Simulation summary

tetragonal Ba$_4$Mg$_3$Al$_4$O$_{12}$ [I4/mmm] was studied in DD-r²SCANH with spin-orbit coupling, where its excess of the least direct gap over the band gap by DD-r2SCANH equals 0.27 eV.

KAuIn2SeS3 [P3m1] was studied in r²SCAN+rVV10, where its volume equals 24.3 Å³/atom.